DFT results

Compound	Symmetry	Case	Theory	Theoretical band gap [eV]	experimental value
Pb3SnS4	Cmmm	at 4.5 GPa	DFT (r2SCAN)	0.00	-
TiNi6Ga	P4/mmm	shear strain of +3.6% between the [100] and [001] directions	r²SCAN+SOC	0.00	-
NbCoGa	P-62m	-	DFT (r2SCAN)	0.00	-
Co3Si	Fm-3m	in the unit cell of Ru3Si	DFT-LDA	0.00	unstrained Co3Si (phase not stated): band gap = 0 eV (metallic, no gap)
Xe	P63/mmc	at 4 GPa	PBEsol+D3(BJ)	6.24	Xe (solid): band gap = 9.3 eV (solid, at zero pressure)
C10H5F5Fe	P21/m	at 3 GPa	rVV10	2.63	-
C8H9NSe	P-1	at 1.5 GPa	DD-RSH-CAM	3.66	-
EuHg	Pm-3m	-	HSE12s	0.00	-